Computed values

At the DD-PBE0 on HSE06 geometries level, Mg on C's site next to a vacancy of C in C in Fd-3m (charge +1, spin 3/2, about C2h symmetry, nucleus: C with 4 C at 1.53 to 1.54 Å, 2.41 Å from the atom with the most spin, mean of 4 alike) (remark: a state with opposed spins is lower; the ground state is unsure) shows an isotropic ¹³C hyperfine coupling a of 8.27 MHz, an axial ¹³C hyperfine coupling b (A∥ = a + 2b) of 1.78 MHz and a net spin on the atom (in its Voronoi cell) of 0.036 electrons.
At the r2SCAN on HSE06 geometries level, substitutional phosphorus on the silicon site adjacent to substitutional boron on the carbon site in 3C-SiC in F-43m (3C polytype, charge +1, spin 1/2, about Cs symmetry, nucleus: C with 4 Si at 1.89 Å, 6.16 Å from the atom with the most spin, mean of 2 alike) (remark: probably depends on the cell's size; in a test radical the isotropic part was over 25% off the all-electron value) shows an isotropic ¹³C hyperfine coupling a of 4.92 MHz and an axial ¹³C hyperfine coupling b (A∥ = a + 2b) of 2.53 MHz.